First-principles data

| compound | symmetry | system | method | remark | result |
|---|---|---|---|---|---|
| exit-channel complex of the protolysis RuHCl3(g) + H2(g) → RuH2Cl2(g) + HCl(g) | - | spin singlet | ωB97X-D3(BJ) | - | length of the Ru–Cl bond that is cleaved in the reaction 2.47 angstrom; Ru-Cl Mayer bond order (bond broken by the reaction) 0.46; length of the H-H bond cleaved in the reaction 3.43 angstrom; Mayer bond order of the H-H bond cleaved in the reaction 0.00; Ru-H bond distance (bond that forms during the reaction) 1.56 angstrom; bond order (Mayer) of the Ru–H bond formed on going from reactants to products 0.61 |
| Ni3Si | Pm-3m | Cu3Au-type (L1_2), tensile loading in the [111] direction, zero transverse and shear stresses | RPBE | not checked against measurements; in r2SCAN an instability sets in before the peak | engineering strain at the peak of the tensile stress–strain curve 22.5 % |
| corundum (Al2O3) | - | substitutional lead impurity at the aluminum site (Pb_Al), charge 0, spin 1/2, about C3 symmetry, nucleus: Al with 6 O at 1.82 to 1.99 Å, 2.95 Å from the atom with the most spin, mean of 3 alike | DD-PBE0 on HSE06 geometries | - | ²⁷Al CQ -3.07 MHz; Voronoi spin population of the atom -0.002 electrons |
| interstitial O near SiO2 on Si-strained Si0.5Ge0.5(001) | - | 0.3 Å from interface 1 in a-SiO2, bonded to 2 Si for q = 0 and to 2 Si for q = -2 | HSE06 | one site in one model; its rebonding leaves an atom further out short of a bond; this method missed its lab check | effective correlation energy U for defect charge q = -1 -2.73 eV |
| the reaction HCOOH* → HCOO* + H* on Mo(321) precovered with 1.2 C6H6 per nm² | - | 1.67 nm² cell | harmonic transition-state theory on rev-vdW-DF2 | this method missed its lab check on clean surfaces' barriers | decadic logarithm of the forward rate coefficient in s⁻¹ at 200 °C 9.1; decadic logarithm of the forward rate coefficient in s⁻¹ at 300 °C 9.7; decadic logarithm of the forward rate coefficient in s⁻¹ at 400 °C 10.1; lg(k_rev/s⁻¹) at 300 °C, site-normalised, unit coverages -3.8 |
| electron-impact fragmentation of WCl4Br gas into the cation WCl4⁺ and the atomic anion Br⁻ | - | - | CCSD(T)//ωB97X-D3(BJ) | not checked against measurements; some of this molecule's thresholds have a large triples correction | reaction threshold energy from thermochemistry at 0 K 6.98 eV |
| amorphous In-Ga-Zn-O (In:Ga:Zn = 2:3:1) | - | O atom (neighbours Ga at 1.88 Å (which has 4 O), In at 2.05 Å (5 O), In at 2.36 Å (7 O), In at 2.44 Å (6 O); 2.31 Å from the defect) at an O vacancy (charge +2; the missing O was bonded to 3 In and 1 Ga; nearest metals In at 2.4 Å, In at 2.4 Å, In at 2.5 Å, Ga at 2.6 Å and Ga at 2.6 Å) | r²SCAN | not checked against measurements; a learned potential made the glass; includes a lasting rearrangement of the glass; without the cell's charged background, about 0.2 eV higher per unit of positive charge; with the core hole its sign may differ | O 1s XPS binding energy shift (initial-state approximation) referenced to the mean of all O sites in the defect-free film 0.41 eV; initial-state oxygen 1s core-electron binding energy minus that of the same atom without the defect 0.89 eV |
| amorphous In-Zn-O with In:Zn = 1:2 | - | O atom (bonded to 4 In; 3.97 Å from the defect) at an O vacancy holding one H (charge +1; as H on metal; the missing O was bonded to 2 In and 2 Zn; nearest metals Zn at 1.9 Å, In at 2.0 Å, Zn at 2.3 Å, In at 2.4 Å and Zn at 3.3 Å) | r²SCAN | such values missed their lab check; a learned potential made the glass | C_Q (e²qQ/h) of ¹⁷O 3.36 MHz; quadrupole asymmetry parameter η 0.44 |
| cleavage of the Si–O bond by H3PO4 in water for the Si(OH)3-OSi(OH)3 cluster model of SiO2 | - | no additional explicit waters, 1 M etchant, associative pathway | LC-ωPBE-D3(BJ)/SMD//B3LYP-D4 | this method missed its lab check | Gibbs free energy barrier at 25 °C (largest rise from the reactants or any preceding minimum) 77.7 kJ mol⁻¹; per-bond log10 TST rate (rate in s⁻¹) for 1 M etchant at T = 25 °C -0.8 |
| InP | F-43m | substitutional C on the P site at the In-core 90° Shockley partial, Burgers vector 1/6⟨112⟩, line along ⟨110⟩, glide plane (111), core structure: glide set, with the double-period reconstruction, one defect per 16.7 Å of line | r²SCAN | - | shortest interatomic distance to C at the core in charge state +1 2.15 angstrom; Löwdin charge on C at the dislocation core in charge state +1 -0.85 e; distance from the dislocation core center to the most stable site, q = +1 5.2 angstrom; excess Voronoi volume, in the undecorated dislocation core, of the lowest-energy site for defect charge +1 -1.9 % |
| amorphous In-Ga-Zn-O (In:Ga:Zn = 3:1:1) | - | In atom (bonded to 5 O; 3.69 Å from the defect) at an O vacancy (charge +2; the missing O was bonded to 1 In and 2 Ga; nearest metals Ga at 2.1 Å, Ga at 2.2 Å, In at 2.8 Å, In at 3.4 Å and In at 3.5 Å) | HSE06 on r2SCAN geometries | such values missed their lab check, which had only other elements; a learned potential made the glass | C_Q (e²qQ/h) of ¹¹⁵In -175 MHz |
| gas-phase dissociative electron attachment e⁻ + Nb(O)H(OiPr)2 → Nb(O)H(OiPr) + OiPr⁻ | - | - | PBE0-D3(BJ)//ωB97X-D3(BJ) | not checked against measurements | reaction threshold energy from thermochemistry at 0 K 3.20 eV |
| CH2CNH adsorbed on Ni/Si-terminated NiSi(010) (axes b < a < c) | - | - | r2SCAN+rVV10//rev-vdW-DF2 | the same calculation in rev-vdW-DF2 missed its lab check on binding energies | Gibbs adsorption energy within the harmonic approximation at 200 °C and 10 Pa -1.81 eV; Gibbs adsorption energy within the harmonic approximation at 300 °C and 10 Pa -1.53 eV; Gibbs adsorption energy within the harmonic approximation at 400 °C and 10 Pa -1.24 eV |
| InGaZnO4 (amorphous) | - | reaction Zn-O + H2S → Zn-SH + H-O of one molecule with one Zn-O bond, avg. over 3 typical bond sites | rev-vdW-DF2 on r2SCAN+rVV10 geometries | the same calculation in r2SCAN+rVV10 missed its lab check on reaction energies; a learned potential made the glass; the search is unsure in glasses with a metal; many such bonds gave no path; at some sites it includes a lasting rearrangement of the glass | energy of the product minus that of the free molecule plus the empty glass 1.83 eV |
| adsorbed iron cluster of 2 atoms on single-layer MoTe2 | - | lowest-energy structure lying parallel to the surface | r2SCAN+rVV10 | - | closest Fe···Fe contact within the cluster 2.21 angstrom; nearest-neighbor distance to a surface Te atom 2.48 angstrom; net Bader charge of the cluster 0.45 e; sum of the Hirshfeld spin moments of the cluster atoms 6.0 Bohr magnetons; adhesion energy of the cluster to the support, without cluster relaxation energy (positive = attractive) 1.90 eV |
| a free-standing (001) film of 6 cation layers cut from polar orthorhombic (Pca21) HfO2 | - | polar axis c, 1×2 cell, with 2 × (OH⁻ added on the positive face and H⁺ added on the negative face), doped with 1 Al for Hf and 1 F for O per 52 Å² cell, dopants in the outermost cation layer at the polarization's positive face | one-shot HSE06 on r2SCAN+rVV10 orbitals and geometries | the same calculation in r2SCAN+rVV10 missed its lab check; includes a rearrangement of a face with the dopants in the middle | dopant segregation energy referenced to the central layers of the film (negative values favour segregation) -0.803 eV per Al |